Crystal & Space group & System & Theory & Theoretical energy band gap [eV] \\
\hline
CoPtGeSi & Pmc2$_{1}$ & +5.4% shear strain between [001] and [100] & PBEsol+DMFT & 0.00 \\
Ca$_{2}$HfSe$_{4}$ & I4/mmm & - & SCAN+rVV10 & 0.18 \\